[HSE06] wurtzite gallium nitride (space group No. 186), (Mn_Ga + B_Ga) complex, charge +2, spin 1, about Cs symmetry, nucleus: B with 3 N at 1.53 Å, part of the defect, 3.64 Å from the atom with the most spin (remark: in a test radical the isotropic part was over 25% off the all-electron value): principal ¹¹B hyperfine coupling constant of smallest magnitude = -0.65 MHz, middle ¹¹B hyperfine tensor eigenvalue (ordered by magnitude) = -0.68 MHz, boron-11 HFC principal value (largest in magnitude) = 0.97 MHz, part of the ¹¹B hyperfine constant a_iso due to core-electron spin polarization = -0.05 MHz